Calculated properties

r2SCAN predicts that an In atom (bonded to 5 O; to 6 O without the defect; 2.37 Å from the defect) at an O vacancy (charge +2; the missing O was bonded to 3 In and 1 Ga; nearest metals In at 2.2 Å, Ga at 2.4 Å, In at 2.4 Å, In at 2.6 Å and Ga at 3.4 Å) in amorphous InGaZnO4 (remark: not checked against measurements; a learned potential made the glass; without the cell's charged background, about 0.2 eV higher per unit of positive charge; with the core hole its sign may differ) has an initial-state In 1s core-level binding energy shift relative to the In average in the defect-free film of 0.18 eV and an initial-state chemical shift of the In 1s XPS binding energy from the same atom's defect-free value of 0.41 eV.